Simulation summary

PBE+D3 run on monoclinic In₃Sb₃SeTe₂S₆ [#8] finished: alloy formation enthalpy from the Cm parent compounds In₃Sb₃SeTe₈ and In₃Sb₃SeS₈ = 15.88 meV per atom